Computed values

Q: What does DD-r2SCAN give for the point defect Pd_Al in α-alumina (R-3c, #167) (net spin 2 μB at charge -1 and 1 μB at charge -2) (remark: such barriers missed their lab check, and real ones can be far lower)?
A: The non-radiative electron-capture barrier by Marcus theory, starting from charge state -1 is 0.44 eV.

Task: estimate the HISS result for the point defect V_Si in α-quartz silica (P3221, #154) (net spin 1 μB at charge -3 and 0 μB at charge -4, in a metastable form at charge -4) (remark: an unsure charge correction; one vibration describes it poorly; the carrier changes its orbital on the way; from an extrapolated curve; such barriers missed their lab check, and real ones can be far lower).
Answer: non-radiative electron-capture barrier by Marcus theory, starting from charge state -3 0.07 eV and Marcus-theory energy barrier to hole capture, initial charge -4 1.30 eV